| Crystal | Symmetry | System | Theory | Remark | Result |
|---|---|---|---|---|---|
| LiGe2N3 | Cmc21 | constrained to the LiSi2N3 lattice | GGA-PBEsol | - | orientationally averaged effective hole mass (harmonic average) 0.683 m_e |
| lead scandium tantalate | Pmm2 | - | rev-vdW-DF2 | doubtful | orientationally averaged effective hole mass (harmonic average) 0.551 m_e |
| Pb2AlNbO6 | Pmm2 | - | r²SCAN | - | orientationally averaged effective hole mass (harmonic average) 0.514 m_e |
| Rb2TaNbO6 | Pmm2 | under 20 GPa pressure | GGA-PBE | doubtful | orientationally averaged effective hole mass (harmonic average) 1.346 m_e |
| Na4SSe | P4/mmm | - | LDA | doubtful | orientationally averaged effective hole mass (harmonic average) 0.752 m_e |
| Li2TaPO6 | R3 | - | GGA-PBE | - | orientationally averaged effective hole mass (harmonic average) 2.600 m_e; isotropic shear modulus μ (Hill approximation) 128.4 GPa; E_VRH 309.1 GPa; C11 330.8 GPa; C12 53.97 GPa |
| Al5B2N7 | R3m | - | GGA-PBEsol | - | orientationally averaged effective hole mass (harmonic average) 0.819 m_e |
| Al5P2As2Sb | Imm2 | - | LDA | doubtful | orientationally averaged effective hole mass (harmonic average) 0.395 m_e |
| K3SbTe4 | R3c | -2.4% strain along the [11-20] axis, no transverse cell relaxation | GGA-PBE | - | orientationally averaged effective hole mass (harmonic average) 0.919 m_e; E_strained − E_unstrained 1.050 meV per atom; stress along the uniaxial loading direction (positive for tension) -0.364 GPa |
| TiSiC2 | Cm | +2.4% biaxial strain parallel to (001) | GGA-PBE | - | orientationally averaged effective hole mass (harmonic average) 0.986 m_e; E_strained − E_unstrained 13.85 meV per atom; direction-averaged in-plane stress σip (positive for tension) 7.649 GPa |
| Hf3GeO8 | Amm2 | - | GGA-PBEsol | doubtful | orientationally averaged effective hole mass (harmonic average) 1.567 m_e |
| MgCd2ZnSe4 | I-4 | -1.2% biaxial strain parallel to (001) | GGA-PBE | - | orientationally averaged effective hole mass (harmonic average) 0.269 m_e; E_strained − E_unstrained 1.483 meV per atom; direction-averaged in-plane stress σip (positive for tension) -0.638 GPa |